Calculated properties

1. anatase TiO2 (I41/amd) with Sb on 1.56% of the Ti sites (4.6×10²⁰ cm⁻³), periodic array of neutral dopants, at the undoped r2SCAN lattice, no spin-orbit coupling: DFT-r2SCAN (remark: the same calculation in HSE06 missed its lab check) optical effective mass along c (undoped host with as many electrons in rigid bands) 5.09 m_e, optical effective mass perpendicular to c (undoped host with as many electrons in rigid bands) 0.541 m_e
2. P-4m2 phase of Si3Ge with beryllium substituted for 2.08% of its silicon atoms (7.5×10²⁰ dopants per cm³), ordered alloy, periodic array of neutral dopants, site beside 2 Si and 2 Ge, at the undoped r2SCAN lattice, site symmetry mm2, no spin-orbit coupling: DFT-r2SCAN (remark: the same calculation in HSE06 missed its lab check; another form is close in energy, and other methods may prefer it) optical effective mass along c (undoped host with as many holes in rigid bands) 0.374 m_e, optical effective mass perpendicular to c (undoped host with as many holes in rigid bands) 0.373 m_e